Simulation summary

## a-InGaZnO4 at a low density of 5.53 g/cm³, O atom (neighbours In at 2.13 Å (which has 5 O), In at 2.17 Å (3 O), In at 2.24 Å (5 O), In at 2.62 Å (6 O); 2.59 Å from the defect) at an O vacancy holding one H (charge 0; as H on metal; the missing O was bonded to 2 In and 1 Zn; nearest metals Zn at 1.9 Å, In at 2.2 Å, In at 2.2 Å, In at 3.2 Å and Zn at 3.2 Å)
HSE06 on r2SCAN geometries results
remark: a learned potential made the glass; it may ionize in a larger cell; this form is never the stable one in HSE06
s-like net spin within the atom's PAW radius: 0.006 electrons
np↑ − np↓ within the atomic PAW sphere: 0.053 electrons